DFT results

| crystal | symmetry | theory | mean energy of a set of vacancies [eV] |
|---|---|---|---|
| FeIr5 | Cmmm | r²SCAN | 1.84 |
| MnFeCo6 | Amm2 | r²SCAN | 1.73 |
| PtGe2 | Pnnm | r²SCAN | 1.68 |
| Co2AlGe2 | P-3m1 | r²SCAN | 0.85 |
| Y2AlGe3 | Pnma | GGA-PBEsol | 0.95 |
| Ti2Mo3Si3 | I4/m | r²SCAN | 2.04 |
| SrRuSi | P4/nmm | r²SCAN | 2.46 |
| Fe5Ni6Ga | Immm | r²SCAN | 1.52 |